Relaxed structures from a DFT study of the ligand transfer F* + AlCl(CH3)2 → Cl* + AlF(CH3)2, which hands Cl to a top Hf atom (originally bonded to 5 F and 3 O; already with 1 Cl in place of as many F) on fluorinated monoclinic HfO2(-111), with 18.3 F per nm²

They can include metastable forms and reference structures, such as a clean host or a free molecule. Learned potentials proposed many of the starting structures, and made any amorphous part.

A slab (AlC2Cl2F47H6Hf36O48), relaxed in r2SCAN+rVV10 with the first 48 atoms held:
142
Lattice="11.8704 0 0 -4.9449 11.0328 0 0 0 27.5" pbc="T T F"
F 9.338 1.95 6.002
F 3.736 5.632 6
F -1.868 9.308 6
F 6.496 1.331 6.55
F 0.893 5.012 6.549
F 7.156 8.689 6.55
F 2.478 2.904 6.79
F 8.741 6.584 6.793
F 3.136 10.257 6.793
F -0.059 2.375 6.91
F 6.208 6.051 6.912
F 0.603 9.726 6.913
F 7.902 3.656 7.112
F 2.297 7.333 7.113
F -3.308 11.009 7.113
F 10.588 0.273 7.436
F 4.982 3.952 7.436
F -0.624 7.63 7.437
O 4.238 0.622 7.831
Hf 9.644 2.478 7.787
O -1.368 4.301 7.831
Hf 4.039 6.155 7.787
O 4.898 7.978 7.832
Hf -1.566 9.832 7.786
Hf 6.326 0.195 8.047
Hf 0.721 3.875 8.045
Hf 6.986 7.552 8.046
Hf 3.796 2.488 8.232
Hf -1.809 6.166 8.234
Hf 4.457 9.844 8.233
F 8.348 0.873 8.5
F 2.743 4.551 8.499
F -2.862 8.229 8.502
Hf 0.484 0.349 8.714
Hf 6.749 4.027 8.713
Hf 1.143 7.705 8.713
F 1.806 2.053 8.871
O 5.873 2.157 8.941
F 8.072 5.729 8.873
O 0.267 5.835 8.941
F 2.467 9.407 8.875
O 6.533 9.512 8.942
O -0.677 2.062 9.205
O 5.588 5.74 9.205
O -0.017 9.419 9.206
O 8.494 3.226 9.455
O 2.889 6.904 9.455
O -2.716 10.583 9.456
O 3.817 2.911 10.185
O -1.791 6.586 10.171
O 4.474 10.274 10.176
O 6.605 0.217 10.513
O 1.019 3.887 10.506
O 7.262 7.569 10.486
O 0.215 0.252 10.822
O 6.471 3.926 10.823
O 0.874 7.598 10.817
Hf 5.5 1.984 11.135
Hf -0.108 5.65 11.099
Hf 6.151 9.342 11.117
O -1.397 4.1 11.226
O 4.856 7.783 11.248
O 4.204 0.42 11.279
Hf -0.289 2.325 11.293
Hf 5.979 6.004 11.3
Hf 0.369 9.672 11.288
O 9.637 1.693 11.527
Hf 8.534 3.479 11.514
O 4.032 5.364 11.548
Hf 2.934 7.154 11.485
O -1.59 9.034 11.511
Hf -2.679 10.816 11.501
Hf 8.378 0.129 11.736
Hf 2.782 3.778 11.746
Hf -2.85 7.467 11.714
O 1.769 1.843 11.991
O 8.01 5.535 11.972
O 2.423 9.198 11.971
O 7.264 1.915 12.373
O 1.648 5.57 12.371
O -3.982 9.252 12.361
O -1.145 6.523 12.649
O 4.412 2.831 12.705
O 5.109 10.212 12.683
O -0.249 2.612 13.334
O 6.051 6.39 13.339
O 0.367 9.877 13.33
O 8.943 3.801 13.573
O 3.226 7.357 13.597
O -2.39 10.996 13.596
O -3.217 7.292 13.842
O 3.007 10.946 13.846
O 2.362 3.601 13.929
F 6.402 3.788 13.92
Hf 1.462 1.747 14.057
Hf 7.742 5.454 14.079
F 0.813 7.365 14.104
Hf 2.103 9.114 14.052
F 0.11 0.039 14.188
F 5.523 1.162 14.306
F -0.078 4.971 14.472
Hf 2.048 5.609 14.527
F 6.153 8.711 14.513
Hf -1.194 6.955 14.649
Hf -3.596 9.273 14.621
Hf 7.535 1.902 14.706
Hf 4.484 3.281 14.736
O 4.069 5.203 14.711
Hf 5.002 10.673 14.703
O 9.619 1.567 14.76
O -1.57 8.854 14.893
Hf 4.867 7.034 15.048
Hf -1.423 3.355 15.069
Hf -0.754 10.675 15.068
F 3.272 1.677 15.241
F 3.831 9.08 15.339
F -2.413 5.49 15.398
F 0.384 2.275 15.663
F 6.559 5.787 15.679
F 1.005 9.547 15.683
F 8.326 3.408 15.84
F 2.74 6.946 15.908
F -2.873 10.692 15.925
F 6 2.727 15.971
F 7.607 0.689 16.186
F 8.027 8.191 16.175
F 1.646 4.655 16.286
F -0.206 6.784 16.288
F 3.83 3.604 16.704
F 4.525 0.178 16.845
F 5.136 7.415 16.869
Cl 5.959 10.596 16.861
Cl -1.197 3.742 17.387
H 1.518 1.629 17.781
Al 2.482 4.047 17.84
C 1.845 2.356 18.525
H 3.773 6.178 18.504
H 2.059 6.341 18.818
C 2.894 5.635 18.858
H 2.672 1.892 19.076
H 1.022 2.482 19.232
H 3.056 5.4 19.914

A slab (AlC2Cl2F47H6Hf36O48), relaxed in r2SCAN+rVV10 with the first 48 atoms held:
142
Lattice="11.8704 0 0 -4.9449 11.0328 0 0 0 27.5" pbc="T T F"
F 9.338 1.95 6.002
F 3.736 5.632 6
F -1.868 9.308 6
F 6.496 1.331 6.55
F 0.893 5.012 6.549
F 7.156 8.689 6.55
F 2.478 2.904 6.79
F 8.741 6.584 6.793
F 3.136 10.257 6.793
F -0.059 2.375 6.91
F 6.208 6.051 6.912
F 0.603 9.726 6.913
F 7.902 3.656 7.112
F 2.297 7.333 7.113
F -3.308 11.009 7.113
F 10.588 0.273 7.436
F 4.982 3.952 7.436
F -0.624 7.63 7.437
O 4.238 0.622 7.831
Hf 9.644 2.478 7.787
O -1.368 4.301 7.831
Hf 4.039 6.155 7.787
O 4.898 7.978 7.832
Hf -1.566 9.832 7.786
Hf 6.326 0.195 8.047
Hf 0.721 3.875 8.045
Hf 6.986 7.552 8.046
Hf 3.796 2.488 8.232
Hf -1.809 6.166 8.234
Hf 4.457 9.844 8.233
F 8.348 0.873 8.5
F 2.743 4.551 8.499
F -2.862 8.229 8.502
Hf 0.484 0.349 8.714
Hf 6.749 4.027 8.713
Hf 1.143 7.705 8.713
F 1.806 2.053 8.871
O 5.873 2.157 8.941
F 8.072 5.729 8.873
O 0.267 5.835 8.941
F 2.467 9.407 8.875
O 6.533 9.512 8.942
O -0.677 2.062 9.205
O 5.588 5.74 9.205
O -0.017 9.419 9.206
O 8.494 3.226 9.455
O 2.889 6.904 9.455
O -2.716 10.583 9.456
O 3.814 2.896 10.174
O -1.783 6.604 10.164
O 4.465 10.254 10.203
O 6.628 0.202 10.534
O 0.993 3.892 10.487
O 7.263 7.579 10.519
O 0.21 0.259 10.82
O 6.476 3.904 10.816
O 0.877 7.618 10.822
Hf 5.5 1.974 11.12
Hf -0.129 5.665 11.125
O -1.42 4.096 11.217
Hf 6.144 9.354 11.161
O 4.207 0.432 11.277
Hf -0.297 2.33 11.293
Hf 5.977 5.992 11.263
O 4.873 7.769 11.294
Hf 0.397 9.683 11.313
O 9.633 1.672 11.546
Hf 8.542 3.454 11.482
O 4.012 5.363 11.48
Hf 2.921 7.147 11.497
O -1.555 9.061 11.517
Hf -2.673 10.839 11.491
Hf 2.764 3.811 11.704
Hf -2.822 7.49 11.706
Hf 8.409 0.064 11.814
O 8.028 5.504 11.931
O 1.755 1.866 11.968
O 2.441 9.172 12.06
O 1.622 5.585 12.344
O 7.254 1.876 12.411
O -3.922 9.306 12.359
O 4.463 2.894 12.662
O -1.221 6.479 12.671
O 5.097 10.184 12.735
O -0.233 2.751 13.331
O 5.952 6.102 13.311
O 0.513 10.093 13.336
O 2.574 0.086 13.632
O 8.823 3.664 13.6
O 3.258 7.283 13.59
O 8.553 7.279 13.761
O 2.378 3.668 13.854
F 0.147 0.145 13.978
Hf 1.452 1.847 14.034
Hf 7.732 5.422 13.998
F 0.708 7.439 13.967
O 3.049 10.918 14.034
Hf 2.144 9.044 14.163
F 6.422 3.693 14.279
F 6.291 8.503 14.307
F 5.487 1.375 14.447
O -1.462 8.946 14.416
Hf 7.688 1.899 14.533
F -0.135 5.047 14.522
Hf 1.957 5.692 14.599
Hf -3.521 9.28 14.59
O 9.714 1.531 14.674
Hf 4.365 3.345 14.679
Hf -1.309 7.026 14.716
Hf 5.231 10.654 14.896
O 3.97 5.253 14.984
Hf 4.926 6.999 14.979
Hf -0.705 10.735 14.955
Hf -1.409 3.368 15.119
F 4.043 8.985 15.203
F 9.42 5.383 15.325
F 3.154 1.796 15.359
F 0.319 2.145 15.674
F 6.723 6.023 15.651
F 0.909 9.579 15.699
F 2.344 7.35 15.77
F 8.394 3.219 15.932
F -2.979 7.896 16.015
F 6.954 9.962 15.962
F -2.502 10.48 16.01
F 1.734 4.686 16.201
F 7.073 1.084 16.303
F -0.254 6.942 16.3
F 5.163 3.14 16.402
F 4.703 0.381 16.85
F 4.951 7.29 16.841
Cl 4.682 11.014 17.179
Cl -1.081 3.82 17.39
H 2.284 9.255 17.847
Al 6.214 0.634 17.891
C 1.742 9.901 18.538
H 6.709 3.031 18.616
H 0.836 9.356 18.828
C 6.11 2.205 19.009
H 5.089 2.581 19.103
H 2.358 9.987 19.437
H 6.472 1.986 20.017
